Calculated properties

| crystal | space group | system | functional | remark | result |
|---|---|---|---|---|---|
| hexagonal lanthana | P-3m1 | hydrogen interstitial defect (H(i)), charge 0, spin 1/2, about D3d symmetry, nucleus: La with 7 O at 2.37 to 2.74 Å and 1 H at 2.74 Å, 2.74 Å from the atom with the most spin, mean of 6 alike | PBEsol on HSE06 geometries | this charge is never the stable one | spin density integrated over the atom's Voronoi cell -0.001 electrons |
| Cl_O defect in a-In-Ga-Zn-O with a cation ratio of In:Ga:Zn = 4:1:1 | - | O site originally coordinated by Zn (1.96 Å) and three In (2.09, 2.14 and 2.20 Å) | HSE06 (relaxed in HSE06) | a learned potential made the glass; not checked against measurements; one site in one model; the ion has left its site, so it's more like an interstitial near a neutral vacancy; includes a lasting rearrangement of the glass | charge-state transition level (1+/1-) under the CBM -0.97 eV |
| Ce-substituted Pca2₁ HfO2, 12.5% of cation sites | - | Hf28Ce4O64 SQS (one configuration), (111) film, in-plane strain +2% biaxial, single domain, long axis labelled 1, polarization axis labelled 3 with its sense taken from the fluorite parent | r2SCAN+rVV10 | not checked against measurements | piezoelectric coefficient e33 -1.54 C/m2; piezoelectric coefficient e31 -2.46 C/m2; piezoelectric coefficient e32 -1.58 C/m2; piezoelectric coefficient e15 -0.39 C/m2; piezoelectric coefficient e24 0.60 C/m2 |
| substitutional N at the O site in amorphous In2O3 | - | site: O, original coordination: 3 In (2.09, 2.14, 2.17 Å), Fermi level: CBM, reference states: ½N2 and ½O2 | DD-PBE0 | a learned potential made the glass; not checked against measurements, and a related check on crystals missed; one site in one model | energy required to form the defect in charge state +1 4.38 eV; energy required to form the defect in charge state -1 4.13 eV |
| polar orthorhombic Pca2₁ Hf0.5Zr0.5O2 with Y on an Hf site paired with a vacant O site at the 180° domain wall on (100) | - | one defect pair of net charge +1 per 51 Å² of wall, located at (0, 0, 0) and (0.25, -0.25, 0.25) of the non-polar parent cell, 3-coordinate oxygen site, cation species alternating plane by plane along c, tetragonal pattern conserved, polar layers in registry | PBEsol on r2SCAN+rVV10 geometries | not checked against measurements; the defect changes its form as the wall passes; uncorrected for its images' field, which can attract the wall | absolute energy difference between the two domains 0.131 eV |
| W(110) clean surface | - | reaction WF5* → WF4* + F* (further dissociation; following WF6 → WF5* + F*; the grafted W is bonded to four W of the surface), 1.13 nm² simulation cell | r2SCAN+rVV10 | not checked against measurements | reaction barrier 0.25 eV; energy barrier of the reverse step 0.79 eV |
| O vacancy with 2 neighboring O replaced by 2 N, near the a-HfO2/a-In2O3 interface | - | z = 2.4 Å into amorphous In2O3, with z = 0 at interface 1 | HSE06 | one site in one model; this method missed its lab check | isotropic N-14 hyperfine coupling constant of the atom with the largest spin density, charge state +1 35.0 MHz |
| pair of neutral P and Au atoms in vacuum | - | ΔE = E_pair − ΣE_atom, lowest electronic state identified | scalar-relativistic r2SCAN | not checked against measurements | interaction energy at a separation of 2 Å -2.520 eV |
| reaction AlH(N(CH3)2)2* → Al(N(CH3)2)2* + H* on Al/Co-terminated CoAl(110) | - | - | r2SCAN+rVV10//rev-vdW-DF2 | this method puts whole depositions too far uphill; the slab's lower magnetic state isn't used | energy of reaction with all species adsorbed separately 0.11 eV |
| GeSi3 | P-4m2 | C on Si's site, an ordered alloy, on the 1c site with 4 Si neighbours at a mean 2.36 Å, in the growth that favours it most, with chemical potentials relative to the elements of -0.59 eV for C and 0 eV for Si | r2SCAN with HSE06 band edges | the defect may not keep this charge in a larger cell; not checked against measurements | defect formation energy ΔHD,q (q = -1, EF = EV) 3.70 eV |
| amorphous Ga-Zn oxide (Ga:Zn = 2:1) | - | Ga atom (with a share of the trapped electrons; neighbours O at 1.88, 1.90 and 1.95 Å; nearest metal Ga at 2.40 Å; 2.98 Å from the defect) at an O vacancy holding one H (charge -1; as H on metal; the missing O was bonded to 3 Ga; nearest metals Ga at 1.9 Å, Ga at 1.9 Å, Ga at 2.3 Å, Zn at 3.2 Å and Ga at 3.3 Å) | LAK on r2SCAN geometries | such values missed their lab check; a learned potential made the glass; metals trap two of the electrons, and in HSE06 such forms are almost never as stable as charge +1 | ⁷¹Ga quadrupole coupling constant (C_Q) 22.3 MHz; EFG asymmetry parameter η 0.48 |
| the reaction MoHCp2* → MoCp2* + H* on Mo(321) | - | - | RPBE//rev-vdW-DF2 | this method puts whole depositions too far uphill | energy of reaction with all species adsorbed separately -0.33 eV |
| an extra H atom in amorphous Ti42Si8N50 | - | in one cell, at the highest saddle of the easiest endless path, with nearby atoms N 1.51, Ti 1.88, Si 1.94 Å away, without zero-point energy | RPBE on rescaled r2SCAN geometries | not checked against measurements; for H in metallic glasses such barriers are mostly above the measured ones; a learned potential made the glass | permeation activation energy (per atom, referenced to gas-phase H2) 0.98 eV |
| cubic In2O3 (Ia-3) doped with 1.9×10²¹ cm⁻³ Y (6.25% of the In sites) | - | periodic supercell, dopant charge state q = 0, site next to 6 O, undoped r2SCAN cell parameters, site point group 2, SOC not included | TASK on r2SCAN geometries | not checked against measurements; another form is close in energy, and other methods may prefer it | host-band free-carrier count per dopant 0.00 |
| germanium | - | silver substitutional (AgGe), N↑ − N↓ equivalent to 1 μB at q = 0 and 2 μB at q = -1 | HSE06 | the spin is unsure; such energies were too low in their lab check | vertical optical emission energy, conduction band to defect, charge 0 before capture 0.48 eV; optical ionization energy (vertical) for electron detrapping from charge -1 0.58 eV; Eem for hole capture at q = -1 (vertical, if radiative) 0.21 eV; vertical excitation energy from the VBM to the defect level, initial charge state 0 0.31 eV |
| Σ3 (7 7 -11)/(-5 -5 13)[1-10] asymmetric tilt grain boundary in fcc Al | - | - | r2SCAN | this method missed its lab check | grain boundary formation energy 0.517 J/m2; ΔV/A 0.34 Å |
| substitutional hydrogen on an oxygen site, H_O, in amorphous indium gallium zinc oxide (In:Ga:Zn = 5:1:3) | - | -1 charge state, H–In and H–Zn bond lengths 1.79 and 1.84 Å, shortest H···O distance 2.46 Å | r2SCAN | a learned potential made the glass; this method's wavenumbers just missed their lab check | ω_max of H (harmonic) 1571 cm-1; Bader net charge on hydrogen -0.40 e |
| amorphous InGaZnO4 (a-InGaZnO4) | - | Zn atom (bonded to 4 O; 2.57 Å from the defect) at interstitial H (charge -1; as a hydroxyl; nearest metals Zn at 2.3 Å, Zn at 2.5 Å, Zn at 2.6 Å, In at 2.7 Å and Ga at 3.3 Å) | r2SCAN | such values missed their lab check; a learned potential made the glass; it may ionize in a larger cell; metals trap two of the electrons, and in HSE06 such forms are almost never as stable as charge +1 | ⁶⁷Zn C_Q -18.0 MHz; EFG asymmetry parameter η 0.87 |
| freestanding (001)-oriented Hf0.5Zr0.5O2 thin film 6 cation layers thick, cut from the ferroelectric orthorhombic Pca2_1 phase | - | polar c axis, alternating Hf and Zr planes, 2 HF adsorbed on each surface per 26 Å² cell, surfaces labeled by the as-cut polarization | r2SCAN on r2SCAN+rVV10 geometries | not checked against measurements; the film left that phase as it relaxed, and what it became depends on the search | slab energy in excess of the bulk crystal and free HF at 0 K, divided by the total area of both surfaces -1.143 J/m2; energy with respect to the bulk monoclinic (P21/c) phase and isolated HF at 0 K -259.1 meV per cation |
| gaseous Mo(NMe2)6 | - | - | PBE0-D3(BJ) | - | coordination bond length Mo-N, central atom to ligand 2.020 Å; q(Mo) of the central atom, IAO 1.50 e; q(Mo) of the central atom from Bader analysis 2.44 e |
| P impurity at the Σ7 (321)[-111] symmetric tilt grain boundary of face-centered cubic Rh | - | 1 solute atom per 0.81 nm² | r2SCAN | only its sign was checked against measurements; the host has moments that may be an artifact | effect of solute on work of separation, per solute atom, Rice-Wang (positive = cohesion-enhancing, negative = embrittling), ground-state solute site on either fracture surface -0.87 eV; change in ideal work of separation per area, solute in its most stable free-surface site on either side -0.17 J/m2 |
| H-passivated 4H-SiC(0001) with one H atom per top-layer Si | - | reaction Si-H* + SiMe3(NMe2) → Si-SiMe3* + HNMe2 (SiMe3(NMe2) = (dimethylamino)trimethylsilane), surface cell area 0.98 nm², p = 10 Pa | transition-state theory on HSE06-D3(BJ)//r2SCAN+rVV10 | r2SCAN+rVV10 missed its lab check on sticking probabilities; on the hexagonally stacked one of this polytype's two terraces | kB T² d ln k/dT for the reaction from the adsorbed state at 250 °C 2.86 eV; log10 of the rate constant from the adsorbed state in s⁻¹ at 250 °C -17.7; log10 of the backward rate constant (s⁻¹) at 250 °C -8.8; log10 of the reaction probability per surface collision at 250 °C -29.9 |
| bare Ru(0001) | - | C atom (bonded to O, and to Ru of the surface) of intact adsorbed CO, coverage 0.99 per nm² | RPBE ΔSCF on r2SCAN+rVV10 geometries | not checked against measurements | chemical shift of the carbon 1s binding energy relative to carbon bonded to oxygen in CO vapour, corrected by adding the work function of the adsorbate-free surface -5.81 eV |
| bare SnO2 rutile (110) | - | etch step CH3Cl(g) → CH3 (on 1 O) + Cl (on 1 Sn) (CH3Cl breaking its C-Cl bond), lateral cell size: 1.29 nm² | transition-state theory on rev-vdW-DF2//r2SCAN+rVV10 | not checked against measurements; sensitive to the slab's thickness | log10 reaction rate (s⁻¹ per free site, from gas, 1 Torr, 250 °C) -1.5; log10 reaction rate (s⁻¹ per free site, from gas, 1 Torr, 600 °C) -0.2; log10 of the rate constant in s⁻¹ for reaction from the adsorbed state at 25 °C -6.3; log10 of the rate constant in s⁻¹ for reaction from the adsorbed state at 250 °C 1.5; log10 of the rate constant in s⁻¹ for reaction from the adsorbed state at 600 °C 5.6 |
| tantalum mononitride | P-62m | F bound to the Ta vacancy, energetically preferred Ta site, 3 Ta and 6 N in the coordination shell of F | r2SCAN+rVV10 on rescaled r2SCAN geometries | not checked against measurements | binding energy Eb between the vacancy and the F interstitial (zero-point vibrations omitted, positive if binding is favourable) 1.91 eV; zero-point-corrected vacancy binding energy E_bind of interstitial F (ZPE from r2SCAN, positive when binding is favorable) 1.92 eV |
| rhombohedral molybdenum disulphide | - | substitutional ruthenium impurity at the molybdenum site (RuMo) | DD-RSH-CAM | less sure for a partly filled d or f shell; a lower state may be missing | acceptor ionization energy (0/1-) 1.04 eV; charge-state transition level (0/1-) under the CBM 0.35 eV |
| electron-impact cracking of RhFCl gas to RhCl⁺ + F + 2e⁻ | - | - | ωB97M-V//ωB97X-D3(BJ) | not checked against measurements | 0 K thermochemical threshold energy 12.94 eV |
| amorphous Ga2O3 (a-Ga2O3) | - | O atom (bonded to 3 Ga at 1.79 to 1.94 Å), no defects, quench #1 | r2SCAN | such values missed their lab check; a learned potential made the glass | ¹⁷O quadrupole coupling C_Q (eQV_zz/h) 5.00 MHz; EFG asymmetry parameter η 0.61 |
| F⁻-induced Ge–Sn bond scission in the GeSn model cluster GeF3-SnH3 in water | - | 3 added explicit waters, c(etchant) = 1 mol/L, along the associative path | ωB97M-V/SMD//B3LYP-D4 | this method missed its lab check; no saddle was found, so a constrained structure stands in for it | TS1 electronic energy relative to the free reactants (Ge-F bond forms) -31.9 kJ mol⁻¹ |
| monocation [Co(HO2)(H2O)5]⁺ in water solution | - | octahedral, quartet, ligand bound by 1 O, protonated at O; ligand, in any protonation state: peroxide | ωB97M-V/SMD//B3LYP-D4 with no outer waters | - | Wiberg bond index (WBI) for Co–O(ligand) 0.34; minimum cobalt–water Wiberg bond index 0.13; max Wiberg BO for Co–aqua bonds 0.15 |
| silicon | - | magnesium substitutional (MgSi), charge q = 0, electron spin 1, symmetry ≈ C_3v | PBEsol on HSE06 geometries | such values missed their lab check; not corrected for spin contamination | electron spin dipole-dipole part of the fine-structure parameter D 357 MHz; absolute value of the rhombic ZFS parameter E (spin-spin part) 0.00 MHz |
| PtAl | P2_13 | isolated [111] wire in vacuum, 0.75 nm in diameter,, 26 atoms per unit cell, composition Al13Pt13 | RPBE on rescaled r2SCAN geometries | this method missed its lab check on elements' work functions; partly reconstructed from the ideal cut | work function Φ 4.34 eV |